First-principles data

Compound, Space group, Case, Functional, Remark, Result
InSiS3, -, "neutral Si-on-In antisite in a sheet, 30-atom cell", HSE12, -, calculated maximum gap around the Fermi energy 1.606 eV; calculated HOMO-LUMO gap 0.847 eV; total spin magnetic moment of the cell 0.969 μB; maximum spin magnetic moment on a single atom 0.274 μB
hexagonal GaRuU (10-10), P-62m, 5.8 Å film, PBEsol, -, density of electronic states g(E) within roughly 0.2 eV on either side of the Fermi level 1.914 states/eV per atom; near-E_F spin polarization 58.92 %; maximum spin magnetic moment on a single atom 1.645 μB
YVO4, C2/c, "Na substituting for Y, 1 in 4", LAK, "doubtful: the moment doesn't fit the electron count, so bands are partly filled on this k-mesh", total spin magnetic moment of the cell 0.640 μB; maximum spin magnetic moment on a single atom 0.132 μB
orthorhombic AsGa4InSb4 (100), Imm2, 6.5 Å film, BEEF-vdW, -, VBM depth below vacuum 4.93 eV
tetragonal GaMg2Ti, P4/mmm, "neutral Ga_Mg, 32-atom cell", r²SCAN, -, average outward relaxation of the first-neighbor shell around the defect -0.038 angstrom; maximum atomic displacement in the host lattice 0.121 angstrom
tetragonal ordered ZrIn0.5Al0.5, P4/mmm, -, HSE06, -, calculated E_gap 0.00 eV
TiMo2Si2C5, P3m1, "In substituting for Si (site 1 of 2), 1 in 8", r²SCAN, -, substitution energy E_sub 2.41 eV
double perovskite CoO6OsSr2 (100), I4/m, 5.5 Å film, r²SCAN, -, EA 3.81 eV
cubic AlCoIrMg (110), F-43m, 12.6 Å film, r²SCAN, -, magnetic moment per atom 0.24 μB/atom
cubic AuInSb, F-43m, -, HSE06, -, calculated E_gap 0.00 eV
GeSi13, P1, "neutral Ge-on-Si antisite (site 7 of 7), 42-atom cell", DD-PBE0, -, calculated maximum gap around the Fermi energy 0.955 eV; calculated HOMO-LUMO gap 0.955 eV
hexagonal Al3IrTi2, P6_3/mmc, "neutral Ir_Ti, 36-atom cell, from the pure elements", PBEsol, -, formation energy E_f -0.22 eV